Computed values

SnF4 (001) surface, ligand transfer F* + TiCl4 → Cl* + TiFCl3, which hands Cl to a top Sn atom (originally bonded to 6 F; already with 2 Cl in place of as many F), 1.65 nm² cell by r2SCAN+rVV10 -> transition-state Bader charge of the reacting F atom -0.74 e, transition-state Bader charge of the reacting Ti atom 2.11 e, transition-state Bader charge of the reacting Cl atom -0.58 e
amorphous HfF4, ligand transfer F* + Zn(C2H5)2 → C2H5* + ZnF(C2H5), which hands C2H5 to a top Hf atom (originally bonded to 6 F), 1.39 nm² cell by r2SCAN+rVV10 (remark: one site of one small amorphous model) -> transition-state Bader charge of the reacting F atom -0.74 e, transition-state Bader charge of the reacting Hf atom 2.79 e, transition-state Bader charge of the reacting Zn atom 1.02 e, transition-state Bader charge of the reacting C atom -0.50 e